Calculated properties

HSE06 on r²SCAN+rVV10 geometries gives an unsupported 8-cation-layer HfO2 (110) slab cleaved from the monoclinic P21/c phase (bare) (remark: not checked against measurements; the k-mesh can miss a band edge) an electron affinity measured from the bulk E_C to the mean of the two surface vacuum levels of 1.20 eV.